Q: What does r²SCAN give for the (001) surface of SrSc2Pt3 in Pnma?
A: The electron work function is 3.2 eV.

Q: What does r2SCAN+rVV10 give for the (110) surface of HfNbN2 in P4/mmm?
A: The electron work function is 2.7 eV.

Q: What does r²SCAN give for the (20-1) surface of Ni5B2 in C2/c (no spin)?
A: The electron work function is 5.2 eV.

Task: estimate the r²SCAN result for the (101) surface of FeAl6 in Cmcm (no spin).
Answer: electron work function 4.2 eV

Task: estimate the r²SCAN result for the (20-1) surface of Dy2RuGe2 in C2/m.
Answer: electron work function 2.9 eV

Q: What does r²SCAN give for the (11-20) surface of MnNi4Ga3 in R-3m?
A: The electron work function is 4.8 eV.

Task: estimate the r²SCAN result for the (001) surface of MoPd in Pmma.
Answer: electron work function 4.9 eV

Task: estimate the r²SCAN result for the (001) surface of ThOs2SiC in Cmcm.
Answer: electron work function 3.1 eV

Q: What does r2SCAN+rVV10 give for the (01-15) surface of Sb8S3 in R-3m?
A: The electron work function is 4.5 eV.

Q: What does r²SCAN give for the (001) surface of SrTa2Nb2O6 in P4/mmm?
A: The electron work function is 2.6 eV.

Q: What does r²SCAN give for the (11-1) surface of Li3Cu8 in P-1?
A: The electron work function is 3.4 eV.

Q: What does GGA-PBEsol give for the (010) surface of Tb2Ir2Hg in C2/c?
A: The electron work function is 3.7 eV.

Q: What does r²SCAN give for the (211) surface of HfVW in Imma?
A: The electron work function is 3.9 eV.

Task: estimate the r²SCAN result for the (100) surface of ZrCuSi in Pnma.
Answer: electron work function 3.8 eV

Q: What does r²SCAN give for the (101) surface of LaAgSb2 in P4/nmm?
A: The electron work function is 4.5 eV.

Task: estimate the r2SCAN+rVV10 result for the (01-12) surface of ScSnO2 in R-3m.
Answer: electron work function 3.9 eV

Q: What does r²SCAN give for the (10-10) surface of Hf2AlC MAX phase in P6_3/mmc?
A: The electron work function is 3.9 eV.

Q: What does r²SCAN give for the (111) surface of La3Bi3O11 in Pn-3?
A: The electron work function is 4.3 eV.

Task: estimate the r2SCAN+D4 result for the (102) surface of Y3ZnC3 in Pmma.
Answer: electron work function 3.0 eV

Q: What does r²SCAN give for the (110) surface of Hf4FeBi2 in I4/mcm?
A: The electron work function is 4.7 eV.

Task: estimate the GGA-PBEsol result for the (20-1) surface of La3AgSn3 in C2/m.
Answer: electron work function 2.8 eV

Task: estimate the r2SCAN+rVV10 result for the (110) surface of Zr5N2 in C2/c.
Answer: electron work function 3.5 eV

Q: What does r2SCAN+rVV10 give for the (111) surface of NaTlBi4 in Cmcm?
A: The electron work function is 3.7 eV.

Q: What does r²SCAN give for the (100) surface of FeCoSi in Pnma?
A: The electron work function is 4.4 eV.

Q: What does r²SCAN give for the (110) surface of half-Heusler MgPtSb?
A: The electron work function is 4.4 eV.

Task: estimate the r²SCAN result for the (211) surface of Ta3In in Pm-3n.
Answer: electron work function 4.1 eV

Q: What does r²SCAN give for the (210) surface of MnP-type RhSb?
A: The electron work function is 4.8 eV.

Q: What does r²SCAN give for the (010) surface of Ta2Ni7 in C2/m (nonmagnetic calculation)?
A: The electron work function is 4.4 eV.

Task: estimate the r²SCAN result for the (10-2) surface of Ag5Au4Zn2 in P2/m.
Answer: electron work function 4.3 eV

Task: estimate the r²SCAN result for the (211) surface of B2 PdAl in Pm-3m.
Answer: electron work function 4.7 eV

Task: estimate the r2SCAN+rVV10 result for the (105) surface of La3BiO2 in I4/mmm.
Answer: electron work function 2.8 eV

Q: What does r2SCAN+rVV10 give for the (331) surface of Heusler ScAu2In?
A: The electron work function is 4.4 eV.